First-principles data

According to HSE06 ΔSCF on r2SCAN+rVV10 geometries, a surface Zn atom (bonded to 3 O, and to O of the adsorbate; 1.3 Å below the adsorbate-free surface's top heavy atom) beside intact adsorbed EtOH on ZnO(0001) (wurtzite, hydroxylated, 5.6 bridging OH/nm²) (adsorbed at an areal density of 0.92/nm²) (remark: the slab has an unscreened polarization field; the slab's own field lowers the top's lines by roughly 0.2 eV against the substrate's; at best metastable, as a reacted form is lower; a bond of the surface opens) has a Zn 2p3/2 binding energy shift relative to the substrate peak of 0.52 eV. According to GGA-PBEsol, orthorhombic Pca2₁ HfO2 ((001) film, -2% epitaxial strain) (remark: not checked against measurements) has an a of 5.124 Å, a unit-cell edge b of 4.917 Å and a c of 5.111 Å. At the r²SCAN level, a free-standing 0.76 nm thick (10-10) film of WC (P-6m2) (6 atomic layers, unlike faces with the top one C-terminated) (remark: a lower magnetic state may have been missed; magnetic here, unlike the bulk, perhaps spuriously; functionals differ widely on its moments) shows an electronic density of states at the Fermi energy, N(E_F) of 0.539 states/(eV atom). According to PBEsol on HSE06 geometries, the C_Al defect in aluminum nitride (charge -2, spin 1/2, about Cs symmetry, nucleus: C with 2 N at 1.53 Å and 2 Al at 2.13 Å, part of the defect and with the most spin) (remark: this charge is never the stable one) has a carbon-13 contact hyperfine coupling of 208 MHz, a b(¹³C) (where A∥ = a + 2b) of 65.2 MHz and an atomic spin population (Voronoi partitioning) of 0.636 electrons. According to r2SCAN+rVV10//rev-vdW-DF2, the surface reaction CH2NH_ads → CH2_ads + NH_ads at the Al/Rh-terminated (110) surface of RhAl (remark: not checked against measurements) has a ΔE_rxn (species adsorbed separately) of -0.11 eV. According to transition-state theory with Eckart tunneling on r2SCAN-D4//ωB97X-D3(BJ), the gas-phase abstraction MoF6 + CH3 → MoF5 + CH3F (remark: not checked against measurements) has a log10(k_∞/cm³ molecule⁻¹ s⁻¹) at 100 °C of -11.8, a log10(k_∞/cm³ molecule⁻¹ s⁻¹) at 200 °C of -11.8, a log10(k_∞/cm³ molecule⁻¹ s⁻¹) at 300 °C of -11.7 and a log10(k_∞/cm³ molecule⁻¹ s⁻¹) at 400 °C of -11.6. According to r2SCAN+rVV10, the reaction Hf(NMe2)4 → C8H23HfN4* + H* (by C-H scission; Hf(NMe2)4 = tetrakis(dimethylamido)hafnium) at a full inhibitor layer of butanethiol (bound by BuSH → C4H9S* + ½ H2; 5.6 per nm²), less one molecule per cell, on bare Cu(110) (1.08 nm² cell) (remark: not checked against measurements; a product has no bond to the surface, and might desorb; the inhibitors move aside, over an unknown barrier) has a reaction energy before product desorption, relative to the separated reactants of 0.84 eV. According to r2SCAN + spin-orbit coupling + Boltzmann transport with a constant relaxation time, LaNi2Al3 (Cmcm, orthorhombic) (r2SCAN-relaxed structure, c < b < a) (remark: the same calculation in r2SCAN missed its lab check on Hall coefficients for a constant mean free path; the mean Hall coefficient's sign depends on the scattering that is assumed) has an ordinary low-field Hall coefficient R_H for B ∥ a at 295 K (negative for electrons) of 5.29 ×10⁻¹⁰ m³/C, an initial slope dρ_H/dB of the ordinary Hall resistivity for B ∥ b at 295 K (negative if electron-like) of 3.87 ×10⁻¹⁰ m³/C, an initial slope dρ_H/dB of the ordinary Hall resistivity at 295 K for B ∥ c (negative if electron-like) of -4.93 ×10⁻¹⁰ m³/C and an orientationally averaged weak-field ordinary Hall coefficient at 295 K of 1.41 ×10⁻¹⁰ m³/C.